DFT results

* Ga2Al4P3Sb3 [P-4m2], P-4m2 order with 44% unlike pairs: DFT (PBEsol) average volume per atom 24 Å³ per atom
* rhombohedral HfTiNi2Si2 [R3m, rhombohedral], biaxially strained by -1% in the (0001) plane: DFT (r2SCAN) average volume per atom 15 Å³ per atom
* tetragonal NaLaRu2O6 [P4/mmm, tetragonal]: DFT (PBEsol) (remark: doubtful) average volume per atom 12 Å³ per atom
* tetragonal V5W2Cr [I4/mmm, tetragonal], at a pressure of 6 GPa: DFT (r2SCAN) average volume per atom 13 Å³ per atom